Calculated properties

- MgGe₂TeO₆ [Fm-3m, No. 225]: RPBE calculated direct gap E_g,dir 2.161 eV
- ordered In₀.₂₅Ga₀.₇₅P [P3m1, No. 156]: HSE06@PBE calculated direct gap E_g,dir 1.639 eV
- cubic sodium monosulfide: HSE06@PBE calculated direct gap E_g,dir 3.387 eV
- Pb₃ZrTi₂O₉ [Cmm2, No. 35]: HSEsol calculated direct gap E_g,dir 4.259 eV